At the optPBE-vdW level, UPt<sub>2</sub> (space group Cmcm) shows a magnetic moment of 0.5 μB/atom.